First-principles data

## single magnesium adatom at a close-packed step of W(110)
transition-state theory on r²SCAN+rVV10 results
remark: this method missed its lab check on barriers; the slab's magnetism may be an artefact
rate per path of descending the step by a hop (25 °C): 280 s⁻¹
rate per path of descending the step by a hop (100 °C): 31000 s⁻¹
rate per path of descending the step by a hop (250 °C): 6.5e+06 s⁻¹
rate per path of descending the step by a hop (400 °C): 1.3e+08 s⁻¹

## IrCl3(ads) → IrCl2(ads) + Cl(ads) on Ir(111) at a B precoverage of 21.3 nm⁻², periodic surface cell of 1.03 square nanometres
harmonic transition-state theory on r²SCAN+rVV10//rev-vdW-DF2 results
remark: the same calculation in rev-vdW-DF2 missed its lab check on clean surfaces' barriers; the surface itself rearranges; it may split as it lands; the barrier may be too high, as the path starts above the reactants' lowest state; the saddle has no imaginary mode on a rigid slab; the search may have missed a lower arrangement of the layer; may be too fast, as any rise to the separated fragments isn't counted
log10 of the forward rate constant in s⁻¹ (200 °C): 8.0
log10 of the forward rate constant in s⁻¹ (300 °C): 8.7
log10 of the forward rate constant in s⁻¹ (400 °C): 9.3

## OH- and NH-covered beta-phase Si3N4(0001) (6.0 and 6.0 per nm², respectively), N atom (in C11H24N3Zr; bonded to 2 C and Zr; N-C 1.45 Å, N-Zr 2.11 Å) of reacted ZrCp(NMe2)3 (turned into C11H24N3Zr (with H from the slab, on O)), adsorbed at a surface density of 0.67 × 10¹⁴ per cm²
r²SCAN on r²SCAN+rVV10 geometries results
remark: the surface is metastable, as it has a lower form; other products may be lower
Bader charge of N (ground state): -1.27 e
Bader charge of N (with the core hole, counting its charge): -1.20 e
adsorbate's gain of Bader electrons with the core hole (which overstates the charge transfer): 0.09

## the aqueous oxidation of the Si-Ge bond of SiH2(GeH3)-GeH3 (a cluster model of SiGe) by H2O2, 1 further explicit water, etchant at 1 mol/L, one-step oxidation
r²SCAN-D4/SMD//B3LYP-D4 results
remark: this method missed its lab check; the change with temperature is unreliable; ωB97M-V's barriers for Ge and SiGe are far above those from measured etch rates
log10 of the Eyring rate per bond in s⁻¹ (80 °C, 1 mol/L of etchant): -8.2

## Si-N bond breaking by aqueous NH4⁺/HF2⁻ etchant in the Si nitride model cluster Si(OH)F2-NHSiH3, 1 M pre-complexed etchant, +3 explicit H2O, associative route
ωB97M-V/C-PCM//B3LYP-D4 results
remark: this method missed its lab check
Gibbs energy of the third intermediate relative to the separated reactants (adduct, 25 °C): -14.2 kJ/mol
Gibbs energy of the fourth transition state relative to the separated reactants (Si-N breaks and H transfer, 25 °C): 2.2 kJ/mol
Gibbs energy of the product complex relative to the separated reactants (25 °C): -37.1 kJ/mol

## a single Ta adatom on Rh(111) under 1.5% of biaxial tension
GGA-PBEsol results
remark: not checked against measurements
hopping diffusion barrier in the easiest direction: 0.417 eV

## surface-bound MoO(OH)Br2 on silicon-terminated Mo5Si3(110)
rev-vdW-DF2 results
remark: some starts fell apart, so it may be short-lived
shortest bond from adsorbate Mo to surface Si: 2.45 Å
shortest bond from adsorbate Mo to surface Mo: 2.89 Å
shortest bond from adsorbate Br to surface Mo: 2.64 Å
shortest bond from adsorbate O to surface Si: 1.75 Å
shortest bond from adsorbate O to surface Mo: 1.99 Å
longest Mo-Br bond length within the adsorbate: 2.93 Å

## fluorinated rutile SnO2(110) (9.3 F/nm²), reaction Sn(HCOO)4* → Sn vacancy + Sn(HCOO)4(g) at a top Sn atom (originally bonded to 5 O and 1 F), in-plane supercell area: 1.29 nm2
RPBE//r²SCAN+rVV10 results
remark: not checked against measurements; a state may be metastable; sensitive to the slab's thickness
desorption energy of the etch product: -0.20 eV

## amorphous Ga-Zn oxide (Ga:Zn = 1:1), O atom (of a hydroxyl; neighbours Ga at 1.91 Å (which has 4 O), Zn at 2.03 Å (4 O), Zn at 2.12 Å (4 O); H at 1.027 Å; 1.03 Å from the defect) at interstitial H (charge -1; as a hydroxyl; nearest metals Zn at 2.5 Å, Ga at 2.5 Å, Zn at 2.5 Å, Ga at 2.6 Å and Ga at 3.0 Å)
HSE06 on r²SCAN geometries results
remark: such values missed their lab check; a learned potential made the glass; metals trap two of the electrons; includes a lasting rearrangement of the glass
quadrupole coupling C_Q of ¹⁷O: -3.83 MHz
field-gradient asymmetry η: 0.36

## interstitial O in amorphous In-Ga-Zn oxide (In:Ga:Zn = 1:3:2), at a site where it rests at charge 0 as a peroxide ion, with O bonded to Ga at 1.94 Å, Ga at 2.12 Å, and O bonded to Zn at 2.02 Å, Ga at 2.16 Å, Zn at 2.19 Å, Fermi level at the conduction band minimum, against ½O2
HSE06 hybrid DFT results
remark: a learned potential made the glass; not checked against measurements, and a related check on crystals missed; one site in one model
formation energy (charge 0): 0.97 eV
formation energy (charge -2): -2.47 eV

## F–Si(100)(2×1) with one Si–F bond per dimer atom, C atom (in C5H2F6O2; bonded to 3 F and C; C-F 1.33 to 1.36 Å, C-C 1.54 Å) of reacted hexafluoroacetylacetone (enol) (inserted into a surface Si-Si bond), adsorbed at a surface density of 0.85 × 10¹⁴ per cm²
r²SCAN ΔSCF on r²SCAN+rVV10 geometries results
remark: not checked against measurements; other products may be lower
core-level C 1s binding-energy shift (relative to C bonded to 3 F and C in gaseous Hhfac, 1.34, 1.34, 1.34 and 1.52 Å from its heavy neighbours): -1.33 eV
initial-state part of the C 1s shift (relative to C bonded to 3 F and C in gaseous Hhfac, 1.34, 1.34, 1.34 and 1.52 Å from its heavy neighbours): 0.44 eV
final-state (screening) part of the C 1s shift (relative to C bonded to 3 F and C in gaseous Hhfac, 1.34, 1.34, 1.34 and 1.52 Å from its heavy neighbours): -1.77 eV

## SiH3CH3(ad) → SiH2CH3(ad) + H(ad) on RuSi(110) (CsCl prototype, Ru/Si-terminated) with PF3 precoverage 3.1 nm⁻², periodic surface cell of 0.97 square nanometres
harmonic transition-state theory on RPBE//rev-vdW-DF2 results
remark: it may split as it lands
log10 of the forward rate constant in s⁻¹ (200 °C): 10.5
log10 of the forward rate constant in s⁻¹ (300 °C): 11.0
log10 of the forward rate constant in s⁻¹ (400 °C): 11.3

## Bi at the Σ7 symmetric tilt GB with (321) boundary plane and [-111] rotation axis in fcc Cu, solute swapped for a Cu atom 1.1 Å from the plane of the boundary, one per 0.96 nm² of boundary area
r2SCAN meta-GGA results
remark: this method missed its lab check
segregation energy from a substitutional site in bulk Cu (negative if bound): -0.88 eV

## 3C-SiC, defect pair of carbon on the silicon site and nitrogen at the carbon position, 3C polytype, defect charge +1, C_3v-symmetric configuration
PBEsol at r²SCAN's lattice results
mean distance from C to 3 C neighbours (for the defect's C): 1.528 Å
mean distance from N to 3 Si neighbours (for the defect's N): 1.792 Å

## reaction 1/2 [NiCl2]2(g) + 5/2 SiH4(g) → NiSi2(s) + 1/2 SiCl4(g) + 5 H2(g)
ωB97M(2) with measured sublimation enthalpies and rev-vdW-DF2's formation energy of the solid results
remark: the same calculation in ωB97M-V missed its lab check
reaction enthalpy at 298 K: -3.35 eV

## amorphous InGaZnO_x (In/Ga/Zn molar ratio 5/1/6), O atom (bonded to 2 In and 2 Zn; 2.91 Å from the defect) at an O vacancy holding one H (charge +1; as H on metal; the missing O was bonded to 4 Zn; nearest metals Zn at 1.9 Å, Zn at 1.9 Å, Zn at 1.9 Å, Zn at 2.2 Å and Ga at 3.4 Å)
r2SCAN meta-GGA results
remark: such values missed their lab check; a learned potential made the glass
quadrupole coupling C_Q of ¹⁷O: -1.84 MHz
field-gradient asymmetry η: 0.29